First-principles data

MACE-MPA-0+D3(BJ) (machine-learned potential) predicts that Na2ZnSnO4 [P-1] has an average volume per atom of 12 A^3/atom.